DFT results

With PBEsol ΔSCF on r2SCAN+rVV10 geometries, we obtain for a Br atom (in Br4Ti; bonded to Ti, and to Mo of the surface; one of 2 alike) of reacted TiBr4 (split into Br2Ti (on Mo) and 2 × Br (on Mo)) on clean Mo(110) (adsorption density 0.89 nm⁻²) (remark: its lab check passed, but had no case like this; other products may be lower) a BE(Br 3d5/2) relative to the Fermi edge with single-line experimental calibration of 69.37 eV.